First-principles data

Within HISS, N-Nb₂O₅ (-2% biaxial strain parallel to (001)) is found to have a theoretical band gap of 4.03 eV. Experiment gives unstrained Nb2O5 (U3O8 type) a band gap of 3.3 eV.

cubic potassium vanadium bromide (K₂VBr₆) (Fm3̄m, #225) (magnetic ordering: ferromagnetic) was studied in PBEsol, where its theoretical band gap equals 0.00 eV.

orthorhombic barium bismuth arsenide (Ba₃BiAs₄) (Immm, #71) (uniaxial [001] strain of +2.25%) was studied in HISS, where its theoretical band gap equals 0.00 eV.

Co4PdPt (Cm) (spins ferromagnetic) was studied in HSE06, where its theoretical band gap equals 0.00 eV.

Mn5FeAu2N2 (I4/mmm) was studied in PBEsol+DMFT, where its theoretical band gap equals 0.00 eV.

C8H26Al2N4 (P-1) (at 4.5 GPa) was studied in GW (G0W0 from r2SCAN), where its theoretical band gap equals 6.13 eV.

Within HSE12, orthorhombic chromium carbide (Cr₃C₂) (Cmcm, #63) (+2% biaxial strain parallel to (001)) is found to have a theoretical band gap of 0.00 eV. In experiments on unstrained Cr3C2 (Pnma), the band gap is 0 eV (metallic, no gap).

orthorhombic GaB₂Sb₃ (Imm2, #44) was studied in PBEsol+D3(BJ) (remark: doubtful: the gap is so narrow that the bands may be crossed or inverted), where its theoretical band gap equals 0.02 eV.

Within PBEsol+D3, alpha-CF4 (C2/c) (at 2 GPa) is found to have a theoretical band gap of 11.07 eV.

Within vdW-DF, Li6PO5Br (F-43m) is found to have a theoretical band gap of 5.08 eV.

tetragonal lutetium chromium carbide (LuCr₄C₄) (I4/m, #87) was studied in r2SCAN, where its theoretical band gap equals 0.00 eV.

Within HSE06, Pt4Co4Ge (I4/mmm) is found to have a theoretical band gap of 0.00 eV.